Computed values

Compound; Symmetry; Method; Remark; Result
Pt2CuIn; Cmmm; PET-MAD-S 1.6 (machine-learned potential); -; "Voigt–Reuss–Hill shear modulus 61.44 GPa; polycrystalline Young's modulus (Hill) 163.5 GPa; polycrystalline Poisson's ratio ν (Hill average) 0.331; polycrystalline longitudinal elastic wave velocity vl 3.992 km s⁻¹; polycrystalline shear wave velocity 2.009 km s⁻¹; θD^el 269.0 K"
tetragonal AgGaSn2; No. 123; PET-OMat-S (machine-learned potential); -; "Voigt–Reuss–Hill shear modulus 13.41 GPa; polycrystalline Young's modulus (Hill) 37.05 GPa; C11 76.64 GPa; C12 42.86 GPa; C13 40.49 GPa; C33 69.24 GPa"
tetragonal B5N4P; No. 119; SevenNet-l3i5 (machine-learned potential); doubtful: it relaxed to a cell whose proportions differ from the given one's by over 8%; "Voigt–Reuss–Hill shear modulus 202.4 GPa; polycrystalline Young's modulus (Hill) 511.5 GPa; C11 692.3 GPa; C12 101.8 GPa; C13 260.1 GPa; C33 627.6 GPa"
monoclinic Bi3ScS3Te3; No. 6; rVV10; -; "Voigt–Reuss–Hill shear modulus 18.40 GPa; polycrystalline Young's modulus (Hill) 46.36 GPa; polycrystalline Poisson's ratio ν (Hill average) 0.260"
rhombohedral Ti2CO; No. 160; MACE-MPA-0 (machine-learned potential); -; "Voigt–Reuss–Hill shear modulus 91.93 GPa; polycrystalline Young's modulus (Hill) 236.8 GPa; C11 356.3 GPa; C12 105.4 GPa; C13 88.60 GPa; C33 396.7 GPa"
monoclinic GaAl3InBAs6; No. 8; PET-OMat-S+D3(BJ) (machine-learned potential); -; "Voigt–Reuss–Hill shear modulus 37.53 GPa; polycrystalline Young's modulus (Hill) 96.06 GPa; maximum zone-centre phonon frequency ω_max of the modelled cell 570.8 cm⁻¹; energy relative to the composition-weighted average of GaAl4BAs6 and GaIn4BAs6 in their Cm forms 17.83 meV/atom; polycrystalline Poisson's ratio ν (Hill average) 0.280; Vickers hardness (empirical model) 5.667 GPa"
Mo6Mn4CoPd; I4/mmm; PET-OMat-S (machine-learned potential); -; "Voigt–Reuss–Hill shear modulus 73.28 GPa; polycrystalline Young's modulus (Hill) 199.2 GPa; C11 287.9 GPa; C12 209.3 GPa; C13 196.8 GPa; C33 351.8 GPa"
orthorhombic LaNdRh4Pt6; No. 71; PET-OMat-S (machine-learned potential); -; "Voigt–Reuss–Hill shear modulus 80.14 GPa; polycrystalline Young's modulus (Hill) 208.6 GPa; maximum zone-centre phonon frequency ω_max of the modelled cell 242.2 cm⁻¹; energy relative to the composition-weighted average of LaRh2Pt3 and NdRh2Pt3 in their Cmmm forms 0.432 meV/atom; polycrystalline Poisson's ratio ν (Hill average) 0.301; polycrystalline longitudinal elastic wave velocity vl 4.471 km s⁻¹"
BaCaAs2; P-6m2; GGA-PBEsol; -; "Voigt–Reuss–Hill shear modulus 24.58 GPa; polycrystalline Young's modulus (Hill) 61.98 GPa; C11 74.63 GPa; C12 33.98 GPa; C13 24.51 GPa; C33 73.84 GPa"
monoclinic Pd6AgAu3Sn2; No. 8; MACE-MPA-0 (machine-learned potential); -; "Voigt–Reuss–Hill shear modulus 36.55 GPa; polycrystalline Young's modulus (Hill) 100.2 GPa; maximum zone-centre phonon frequency ω_max of the modelled cell 169.1 cm⁻¹; energy relative to the composition-weighted average of Pd3Ag2Sn and Pd3Au2Sn in their Cmmm forms -4.211 meV/atom; polycrystalline Poisson's ratio ν (Hill average) 0.370; polycrystalline longitudinal elastic wave velocity vl 3.724 km s⁻¹"
TaMo2WN4; Amm2; PET-OMat-S (machine-learned potential); -; "Voigt–Reuss–Hill shear modulus 165.4 GPa; polycrystalline Young's modulus (Hill) 430.1 GPa; maximum zone-centre phonon frequency ω_max of the modelled cell 627.0 cm⁻¹; energy relative to the composition-weighted average of Mo3WN4 and Ta3WN4 in their P-6m2 forms -17.01 meV/atom; polycrystalline Poisson's ratio ν (Hill average) 0.300; polycrystalline longitudinal elastic wave velocity vl 6.891 km s⁻¹"
orthorhombic TiMo2; No. 65; PET-OMAD-S (machine-learned potential); -; "Voigt–Reuss–Hill shear modulus 44.15 GPa; polycrystalline Young's modulus (Hill) 122.9 GPa; polycrystalline Poisson's ratio ν (Hill average) 0.392; polycrystalline longitudinal elastic wave velocity vl 5.350 km s⁻¹; polycrystalline shear wave velocity 2.253 km s⁻¹; θD^el 305.8 K"
trigonal Zr2HfC2N; No. 164; PET-OMAD-S (machine-learned potential); -; "Voigt–Reuss–Hill shear modulus 156.6 GPa; polycrystalline Young's modulus (Hill) 382.8 GPa; C11 430.2 GPa; C12 118.5 GPa; C13 141.9 GPa; C33 403.8 GPa"
rhombohedral PbSn4S5; No. 166; GGA-PBEsol; -; "Voigt–Reuss–Hill shear modulus 33.47 GPa; polycrystalline Young's modulus (Hill) 84.86 GPa; C11 103.4 GPa; C12 31.15 GPa; C13 47.93 GPa; C33 87.29 GPa"
rhombohedral cadmium carbodiimide (CdCN2); No. 166; GGA-PBEsol; -; "Voigt–Reuss–Hill shear modulus 24.29 GPa; polycrystalline Young's modulus (Hill) 67.32 GPa; maximum zone-centre phonon frequency ω_max of the modelled cell 2042 cm⁻¹; polycrystalline Poisson's ratio ν (Hill average) 0.386; polycrystalline longitudinal elastic wave velocity vl 5.202 km s⁻¹; polycrystalline shear wave velocity 2.243 km s⁻¹"
orthorhombic GeSi7; No. 35; PET-OMAD-S (machine-learned potential); -; "Voigt–Reuss–Hill shear modulus 35.93 GPa; polycrystalline Young's modulus (Hill) 93.64 GPa; polycrystalline Poisson's ratio ν (Hill average) 0.303; Vickers hardness (empirical model) 5.425 GPa; polycrystalline longitudinal elastic wave velocity vl 6.985 km s⁻¹; polycrystalline shear wave velocity 3.713 km s⁻¹"
hexagonal HfCuAl; No. 187; SevenNet-l3i5 (machine-learned potential); -; "Voigt–Reuss–Hill shear modulus 47.75 GPa; polycrystalline Young's modulus (Hill) 127.7 GPa; C11 190.4 GPa; C12 96.02 GPa; C13 107.6 GPa; C33 169.9 GPa"
rhombohedral Mg2ScWS6; No. 146; PET-OMAD-S (machine-learned potential); -; "Voigt–Reuss–Hill shear modulus 37.00 GPa; polycrystalline Young's modulus (Hill) 96.51 GPa; C11 126.2 GPa; C12 55.55 GPa; C13 63.58 GPa; C33 121.8 GPa"
cubic Pb2AlNbO6; No. 225; SevenNet-0 (machine-learned potential); -; "Voigt–Reuss–Hill shear modulus 76.14 GPa; polycrystalline Young's modulus (Hill) 198.1 GPa; C11 248.7 GPa; C12 124.7 GPa; C44 87.38 GPa; polycrystalline Poisson's ratio ν (Hill average) 0.301"
cubic Ti2MoAu; No. 225; EAM (force field); -; "Voigt–Reuss–Hill shear modulus 35.85 GPa; polycrystalline Young's modulus (Hill) 99.45 GPa; C11 162.6 GPa; C12 138.6 GPa; C44 71.64 GPa; polycrystalline Poisson's ratio ν (Hill average) 0.387"
rhombohedral Hg4MgSeTe4; No. 160; PET-OMAD-S (machine-learned potential); -; "Voigt–Reuss–Hill shear modulus 10.48 GPa; polycrystalline Young's modulus (Hill) 29.01 GPa; C11 61.02 GPa; C12 34.98 GPa; C13 30.07 GPa; C33 62.67 GPa"
B20 rhodium monosilicide; No. 198; GGA-PBEsol; -; "Voigt–Reuss–Hill shear modulus 95.79 GPa; polycrystalline Young's modulus (Hill) 254.6 GPa; C11 363.2 GPa; C12 190.1 GPa; C44 102.5 GPa; polycrystalline Poisson's ratio ν (Hill average) 0.329"
TiMoZnAl; Pmmm; SevenNet-0 (machine-learned potential); -; "Voigt–Reuss–Hill shear modulus 33.35 GPa; polycrystalline Young's modulus (Hill) 92.87 GPa; polycrystalline Poisson's ratio ν (Hill average) 0.392; polycrystalline longitudinal elastic wave velocity vl 5.394 km s⁻¹; polycrystalline shear wave velocity 2.270 km s⁻¹; θD^el 308.9 K"
Na7BiO6; R3; GGA-PBEsol; -; "Voigt–Reuss–Hill shear modulus 19.09 GPa; polycrystalline Young's modulus (Hill) 51.74 GPa; C11 87.60 GPa; C12 62.63 GPa; C13 39.93 GPa"